According to LDA, AgPbSeF [No. 129] has a mean high-frequency relative permittivity of 10.99 and a static refractive index n(0) averaged over directions of 3.316.